Computed values

hybrid DFT (HSE06) run on CoZr2Ge (space group P2_1/m, no. 11), (1 0 0)-oriented surface, 10.1 Å film finished: density of states within about 0.2 eV of the Fermi level = 0.495 states/eV per atom